AlCrF$_{6}$ (space group R$\bar{3}$, no. 148); DFT-r2SCAN (remark: doubtful); directionally averaged hole effective mass (harmonic mean): 5.414 m_0
AuBa$_{2}$LaO$_{6}$ (space group Fm$\bar{3}$m, no. 225); DFT-r2SCAN (remark: doubtful); directionally averaged hole effective mass (harmonic mean): 2.453 m_0